crystal & case & method & remark & free-hole-to-acceptor ratio p/N$_{A}$ \\
\hline
bulk AlAs (F-43m) in which 1.56% of the aluminum sites are occupied by zinc (impurity density 3.4×10²⁰ cm⁻³) & periodic charge-neutral doping, pristine r2SCAN lattice constants, SOC not included & LAK on r2SCAN geometries & not checked against measurements & 1 \\
MoTe$_{2}$ (2H polytype, P63/mmc) containing 5.4×10²⁰ Ta atoms per cm³ on 4.17% of its Mo lattice sites & bulk layered material, ordered neutral dopants, lattice constants fixed at pristine r2SCAN+rVV10 values, SOC neglected & LAK on r2SCAN+rVV10 geometries & not checked against measurements & 1 \\
crystalline InAlP$_{2}$ (P-4m2) with 6.8×10²⁰ cm⁻³ of Be impurities at 6.25% In-site occupancy & ordered alloy supercell, periodic charge-neutral doping, pristine r2SCAN lattice constants, SOC not included & LAK on r2SCAN geometries & not checked against measurements & 1 \\
bulk BAs (F-43m) in which 1.56% of the arsenic sites are occupied by germanium (impurity density 5.7×10²⁰ cm⁻³) & periodic charge-neutral doping, pristine r2SCAN lattice constants, SOC not included & DFT-r2SCAN & not checked against measurements & 1 \\
crystalline InAlP$_{2}$ (P-4m2) with 3.4×10²⁰ cm⁻³ of Mg impurities at 3.12% Al-site occupancy & ordered alloy supercell, periodic charge-neutral doping, pristine r2SCAN lattice constants, SOC not included & DFT-r2SCAN & not checked against measurements & 1 \\